Computed values

Within SevenNet-l3i5 (machine-learned potential), S<sub>O</sub> in SrCu<sub>2</sub>O<sub>2</sub> in I4<sub>1</sub>/amd, No. 141 (1 out of 20) is found to have a ΔE<sub>sub</sub> of 1.78 eV.

Fe<sub>Mo</sub> (site 4 of 4) in ordered MoS<sub>1.5</sub>Te<sub>0.5</sub> in Pmm2, No. 25 (1 out of 8) was studied in MACE-MPA-0 (machine-learned potential) (remark: doubtful: it includes the strain energy of another functional's geometry), where its ΔE<sub>sub</sub> equals 2.47 eV.

Mn substituting for Al in AlN in Fm-3m (1 in 16) was studied in LDA+U, where its total magnetic moment per cell equals 4 μB and its highest spin moment of any atom equals 3.928 μB.

La<sub>3</sub>Pd(100) in Pnma, No. 62 (slab thickness = 3.6 Å) was studied in HISS, where its density of electronic states g(E) within roughly 0.2 eV on either side of the Fermi level equals 1.506 states/eV per atom.

Ge<sub>P</sub> in ordered In<sub>0.5</sub>Al<sub>0.5</sub>P<sub>0.25</sub>As<sub>0.75</sub> in Pmm2, No. 25 (1 out of 4) was studied in LDA, where its computed width of the largest electronic gap close to E<sub>F</sub> equals 0.569 eV and its computed ε(lowest unoccupied) − ε(highest occupied) equals 0.000 eV.

Within r²SCAN+rVV10, CsCoF<sub>3</sub>(11-20) in P6<sub>3</sub>/mmc, No. 194 (slab thickness = 6.2 Å) is found to have an EA of 2.74 eV.

A (001) film of Fe3Co4 (about 10 Å thick ({100} on the underlying cubic axes), with Ni for the outermost Co) was studied in PBEsol+DMFT, where its maximum long-time d-shell magnetic moment in the paramagnetic phase equals 2.388 μB and its highest instantaneous on-site magnetic moment of the d electrons equals 2.653 μB.

Fe<sub>2</sub>Co(001) in Fmmm, No. 69 (slab thickness = 17.8 Å) was studied in PBEsol (remark: doubtful), where its density of electronic states g(E) within roughly 0.2 eV on either side of the Fermi level equals 0.839 states/eV per atom.